DFT results

formula & system & theory & remark & log10(R_W(110)/R_SiO$_2$) for uptake at 150 °C & log10(R_W(110)/R_SiO$_2$) for uptake at 250 °C \\
\hline
clean W(110) vs. amorphous SiO$_2$ with 4.1 OH/nm² & initial uptake of HfCl4 after the inhibitor thiophene (100 Pa; a layer with a one-molecule gap in each cell wherever it stays), precursor partial pressure 10 Pa & transition-state theory on optB88-vdW//r2SCAN+rVV10 (no better than guessing on published processes) & r2SCAN+rVV10 missed its lab check on sticking probabilities; first steps on ideal surfaces, not a film's selectivity; one patch of a glass that a learned potential made; the slab has a lower form; this approach missed its lab check on selectivity; uptake on W(110) may be too high & 0.0 & 0.0 \\